compound, space group, functional, calculated band gap [eV]
In3AuCo2Ni4, Pm, HSE06, 0.00